DFT results

The reaction SiH2Cl2(g) → SiH2Cl* + Cl* (dissociative adsorption) at the two atoms of one dimer (bare Si and bare Si) on otherwise Cl-terminated Si(001)-(2×1) (2.36 nm² simulation cell) was studied in HSE06-D3(BJ)//r2SCAN+rVV10 with a CCSD(T) cluster correction (remark: not checked against measurements), where its adsorption energy prior to reaction, negative for binding equals -0.67 eV and its energy of reaction, from isolated reactants to product equals -2.31 eV.

The reaction O-H* + SiMe3(NMe2) → O-SiMe3* + HNMe2 (first ligand exchange) on amorphous InGaZnO4 with 6.9 OH/nm² (1.16 nm² simulation cell) was studied in rev-vdW-DF2//r2SCAN+rVV10 (remark: not checked against measurements; one patch of a glass that a learned potential made), where its adsorption energy prior to reaction, negative for binding equals -0.89 eV, its reaction energy with both reactants and products at infinite separation equals -0.83 eV, its best-site reaction energy including product desorption, from separated reactants to separated products (best of the sites found) equals -0.93 eV, its E_rxn with the gaseous product still adsorbed, relative to the separated reactants equals -1.30 eV and its desorption energy of the gaseous product equals 0.47 eV.